Calculated properties

compound  symmetry  case  method  calculated bandgap energy [eV]
PdNi5(11-20) surface  P-6m2, #187  thickness t = 7.6 Å  N12  0.0
CsCuF3  P4/mbm, #127  -  SOGGA  0.0
HfNb2Si2  P4/mbm, #127  -  HISS+SOC  0.0
RhPt2Pd8(001) surface  C2/m, #12  thickness t = 11.8 Å  HSE06  0.0